Calculated properties

ScCu4Zn2 [I4/mmm, No. 139] / r2SCAN / L*: 82 / CIE a*: 4 / b* (CIELAB color): 13 / chroma in the CIE L*a*b* colour space: 13